Simulation summary

inward diffusive transport of hydrogen at the stepped (211)-oriented Ir surface, the most weakly bound atom of an adsorbed layer of 9.6 H atoms/nm² (7 per cell), with the others left on the surface, from its most stable site on the surface to that up to 2.15 Å deep, no tunneling; rev-vdW-DF2 + harmonic transition-state theory (remark: not checked against measurements); log₁₀[k(200 °C)/s⁻¹]: -2.2; log₁₀[k(300 °C)/s⁻¹]: 0.5; log₁₀[k(400 °C)/s⁻¹]: 2.3